Computed values

Within r²SCAN on HSE06 geometries, Nb at the Hf position complexed with F at the O position (Nb_Hf–F_O) in baddeleyite-type HfO2 (charge -1, spin 1/2, on the O site with 3 Hf at a mean 2.08 Å, about C1 symmetry, nucleus: Nb with 6 O at 2.10 to 2.28 Å and 1 F at 2.24 Å, part of the defect and with the most spin) (remark: transition-metal guests' couplings missed their lab check; this charge is never the stable one; the orbital term is left out, and may be large; in a test radical the isotropic part was over 25% off the all-electron value) is found to have an axial part (A∥ − A_iso)/2 of the niobium-93 hyperfine tensor of -65.9 MHz. Within PBEsol on HSE06 geometries, Nb on Zr's site next to Si on Zr's site in monoclinic ZrO2 [P21/c] (charge 0, spin 1/2, about C1 symmetry, nucleus: Nb with 7 O at 2.00 to 2.51 Å, part of the defect and with the most spin) (remark: transition-metal guests' couplings missed their lab check; the orbital term is left out, and may be large) is found to have an axial part (A∥ − A_iso)/2 of the niobium-93 hyperfine tensor of 83.1 MHz.